DFT results

## SiHCl_ads → SiCl_ads + H_ads on silicon-terminated NiSi2(111)
harmonic transition-state theory on r2SCAN+rVV10//rev-vdW-DF2 results
remark: the same calculation in rev-vdW-DF2 missed its lab check on barriers
200 °C forward rate constant, log10(k/s⁻¹): 9.9
300 °C forward rate constant, log10(k/s⁻¹): 10.5
400 °C forward rate constant, log10(k/s⁻¹): 10.9
log10 of the reverse rate coefficient in s⁻¹ per surface site at 300 °C, for unit coverages of the reacting species: 9.7

## Ce-doped polar orthorhombic HfO2 (Pca2₁) with Ce on 12.5% of cation sites, (111) film, +2% epitaxial strain, one Hf28Ce4O64 SQS supercell
r2SCAN+rVV10 results
remark: not checked against measurements
unit-cell dimension a: 5.318 angstrom
cell parameter b: 5.118 angstrom
cell parameter c: 5.141 angstrom

## undercoordinated Si atom with three Si neighbours near the interface of a HfO2/SiO2 stack on Si(001), 0.6 Å into the Si from interface 4, the lower (001) face of Si against SiO2, total charge 0, reaction: Si• + HF → Si-F + H
hybrid DFT (HSE06) results
remark: one path at one site in one model; the released atom ends up bonded, not free; not checked against measurements
E_TS − E(DB⁰) − E(HF, gas): 1.33 eV
energy of the reaction-path end point relative to the neutral dangling bond and HF at infinite separation: 0.03 eV
reaction energy from isolated reactants to isolated products: 0.62 eV

## tetragonal HfO4Si in I41/amd, complex of an oxygen monovacancy and the hydrogen interstitial, charge -2, spin 1/2, about C1 symmetry, nucleus: H with 2 Hf at 1.86 to 2.02 Å, 1 Si at 2.01 Å and 1 O at 2.11 Å, part of the defect, 1.86 Å from the atom with the most spin
hybrid DFT (HSE06) results
¹H Fermi contact coupling: -11.2 MHz
¹H dipolar hyperfine coupling T (A∥ = a_iso + 2T): -5.97 MHz
spin-up minus spin-down electron count in the atom's Voronoi cell: 0.122 electrons
s-orbital spin population in the atom's PAW sphere: -0.003 electrons
integrated p spin density inside the atomic PAW sphere: 0.002 electrons

## lone silver adatom on monolayer MoS2
r2SCAN+rVV10 results
remark: this method missed its lab check on barriers
lowest hopping diffusion barrier: 0.071 eV

## HfO2 in the antipolar orthorhombic phase, space group Pbca (No. 61), film constrained in plane to the (011) net of the polar phase, biaxially strained by +1%, in its own energetically favored orientation
r2SCAN+rVV10 results
remark: not checked against measurements
relative energy (polar Pca2_1 film = 0): -14.3 meV per formula unit

## a-Ga2O3, reaction Ga-O + H2O → Ga-OH + H-O of one molecule with one Ga-O bond, for one 1.89 Å Ga–O bond chosen for its low-energy transition state, attacked Ga coordinated by 5 O, leaving O by 3 Ga, Ga–O–Ga angles 103° and 118° to that bond
PBE0-D3(BJ) on r2SCAN+rVV10 geometries results
remark: the same calculation in r2SCAN+rVV10 missed its lab check on reaction energies; a learned potential made the glass; other bonds change too; the search is unsure in glasses with a metal
energy of reaction from the separated gas molecule and glass, negative when energetically favored: -0.60 eV

## ZrO2 (tetragonal, P42/nmc) with [Ge] = 12.5% of cation sites and the dopants filling consecutive cation planes normal to the FE-phase a axis one by one, Zr28Ge4O64 supercell, cell shape and volume relaxed to zero stress
r2SCAN+rVV10 results
remark: not checked against measurements
calculated E_g (counting any defect levels): 4.41 eV

## amorphous phase of InGaZnO4 (3 K/ps quench), O atom (bonded to 2 In and 1 Ga; 2.02 Å from the defect) at interstitial H (charge +1; as a hydroxyl; nearest metals Zn at 2.6 Å, Ga at 2.6 Å, Zn at 2.7 Å, In at 2.8 Å and In at 3.2 Å)
LAK on r2SCAN geometries results
remark: such values missed their lab check; a learned potential made the glass; includes a lasting rearrangement of the glass
C_Q (e²qQ/h) of ¹⁷O: 4.15 MHz

## am-SiO2 with a surface concentration of 4.1 Si-CH3 moieties per nm², surface C atom (bonded to 3 H; 1.0 Å below the adsorbate-free surface's top heavy atom) beside reacted OH (bonded to the surface, from which CH3 came loose), coverage = 0.69/nm2
PBEsol ΔSCF on r2SCAN+rVV10 geometries results
remark: its lab check passed, but had no case like this; one small patch, and a learned potential made the glass; other products may be lower; less sure, as electrons probably drifted into a level that the hole pulls down; about the mean of a spin-split line
E_B(C 1s) (adsorbate-free surface E_vac = 0, calibrated to one experimental line): 290.44 eV

## single Na atom on suspended graphene with a hexavacancy (one C6 ring missing) whose 6 rim atoms are each saturated with one H
HSE06+rVV10 on r2SCAN+rVV10 geometries results
remark: the same calculation in r2SCAN+rVV10 missed its lab check
E_bind at the most favourable binding site, free-atom reference, positive when bound: 0.62 eV
penetration transition-state energy vs. free atom: 0.59 eV
energy relative to an adatom on the pristine sheet at its deepest site: 0.18 eV
energy of the penetration transition state referenced to the adatom on the pristine sheet: 1.38 eV

## V_O defect in amorphous In-Ga-Zn oxide, In/Ga/Zn = 3/2/1, O environment 2In + 1Ga, 3-site mean, E_F at the conduction band edge, with respect to ½O2
hybrid DFT (HSE06) results
remark: a learned potential made the glass; not checked against measurements; some of its traps are shallow in r2SCAN, and may ionise in a larger cell
defect formation energy, q = 0: 3.26 eV

## Cu(111) + 18.2 S/nm² (adsorbed on the bare surface), reaction S(g) → S(surface), 0.66 nm² surface cell
RPBE//r2SCAN+rVV10 results
remark: r2SCAN+rVV10 missed its lab check; a rebuilt layer, which a real surface needn't reach
coverage-averaged reaction energy, 0 → this coverage: -3.28 eV

## substitutional hydrogen on an oxygen site (H_O) in amorphous In2O3, site mean
r2SCAN + transition-state theory results
remark: a learned potential made the glass; not checked against measurements; in r2SCAN it would probably ionise first at most sites
log10(k/s⁻¹) of the lowest-barrier metal-to-metal H hop at 100 °C, q = +1: -10.1
log10(k/s⁻¹) of the lowest-barrier metal-to-metal H hop at 250 °C, q = +1: -3.4
log10(k/s⁻¹) of the lowest-barrier metal-to-metal H hop at 400 °C, q = +1: 0.3

## single Ir atom adsorbed on the Cl-passivated Si(100)-2×1 surface with one Cl per dimer atom, including reactions with the surface
r2SCAN+rVV10 results
remark: this method missed its lab check; an atom lies within the surface; it reacts with the surface, and a lower structure may well be missing
energy released on adsorbing a free atom from vacuum (positive if exothermic): 5.93 eV

## B at the Σ13 (31-40)[0001] symmetric tilt grain boundary in hcp Ru, substituted for the most compressed Ru atom, one solute atom per 0.83 nm² of grain boundary
DFT (r2SCAN) results
remark: this method missed its lab check
solute trapping energy relative to an interstitial site in bulk Ru, negative if trapped: -0.41 eV